* Hg5BeTe6 (space group P3m1, No. 156): DFT (r2SCAN) crystallographic density Dx 7.353 g/cm³, mean nearest-neighbor separation 2.747 Å, unit-cell edge length a 4.531 Å, c lattice constant 22.58 Å, mean distance d_avg of the 4 nearest atoms from the Hg site 2.825 Å